Formula, Space group, Case, Method, Surface energy [J/m²]
CaMg2Sb2, Fdd2, (011) surface, r2SCAN+rVV10, 0.49